With DFT-PBE, we obtain for CrTa (Cmmm) a N(E) within ~0.2 eV of EF of 0.875 states/eV per atom, an avg. Fermi velocity vF of 5.065 10⁵ m/s, a GH of 74.47 GPa, an E_Hill of 199.7 GPa, a Poisson's ratio (Voigt–Reuss–Hill average) of 0.341 and a polycrystalline longitudinal elastic wave velocity vl of 4.907 km/s. Calculations on Ge2SbGaTe5 (P3m1) with r2SCAN+rVV10 yield a N(E) within ~0.2 eV of EF of 0.250 states/eV per atom.